We ran the study of a defect (r2SCAN, against HSE06's band edges) on Li on Zn's site in Zn2SnSiP4 (space group I-4) and found that its dopant formation energy at mid-gap is 0.32 eV.

We ran DFT-r2SCAN on CoAuTe₄ (space group P2/m, no. 10) and found that its B_0 is 36 GPa.